DFT results

Task: estimate the HSE06 result for Cu₄ZnS₃ [I4̄m2, #119].
Answer: theoretical band gap 0.90 eV

Task: estimate the HSE06 result for CsBa₃(CN₂)(N₃)F₄ [P4̄2₁m, #113].
Answer: theoretical band gap 4.08 eV

Task: estimate the HSE06 result for InGaTe₂ [Pbca, #61].
Answer: theoretical band gap 1.06 eV

Task: estimate the HSE06 result for BaHSi₂B₂O₈F [P1, #1].
Answer: theoretical band gap 6.08 eV